[r2SCAN+rVV10] clean TiN(100), inhibitor layer of benzaldehyde (bound by benzaldehyde → benzaldehyde*), slab cell with a surface area of 1.78 nm² (remark: this method missed its lab check on layers' densities and losses): incremental reaction energy per molecule from 0 to 0.6 molecules per nm² = -2.06 eV
[optB88-vdW//r2SCAN+rVV10] bare Pt(111), inhibitor layer of butylphosphonic acid (bound by BuPO3H2 → PC4H10O3* + ½ H2), 1.67 nm² cell (remark: r2SCAN+rVV10 missed its lab check on layers' densities and losses; this form may be reached only by further steps): incremental reaction energy per molecule from 0 to 0.6 molecules per nm² = -0.89 eV
[RPBE//r2SCAN+rVV10] bare W(110) surface, inhibitor layer of 1,2-ethanedithiol (bound by ethanedithiol → C2H5S2* + ½ H2), slab cell with a surface area of 1.48 nm² (remark: r2SCAN+rVV10 missed its lab check on layers' densities and losses): incremental reaction energy per molecule from 0 to 0.7 molecules per nm² = -2.27 eV
[optB88-vdW//r2SCAN+rVV10] bare Mo(110) surface, inhibitor layer of pinacolborane (bound by HBpin → BC6H12O2* + ½ H2), slab cell with a surface area of 1.54 nm² (remark: r2SCAN+rVV10 missed its lab check on layers' densities and losses): incremental reaction energy per molecule from 0 to 0.7 molecules per nm² = -1.34 eV
[RPBE//r2SCAN+rVV10] model ruthenium native oxide, disordered RuO2 on Ru(0001), OH density 3.8 per nm², inhibitor layer of 3-hexyne (bound by hexyne → C6H10*), slab cell with a surface area of 1.57 nm² (remark: r2SCAN+rVV10 missed its lab check on layers' densities and losses; its electronic state is in doubt; one more molecule would fit; one patch of a glass that a learned potential made): incremental reaction energy per molecule from 0 to 0.6 molecules per nm² = -1.93 eV